At the PBEsol on HSE06 geometries level, S_Si–In_Si in Si-I (charge 0, spin 1/2, about C3v symmetry, nucleus: Si with 4 Si at 2.36 Å, 4.49 Å from the atom with the most spin, mean of 3 alike) (remark: probably depends on the cell's size; the isotropic part lacks core polarization) shows an isotropic ²⁹Si hyperfine parameter A_iso of -11.3 MHz and an axial component b of the ²⁹Si hyperfine tensor (A∥ = a + 2b) of 0.03 MHz.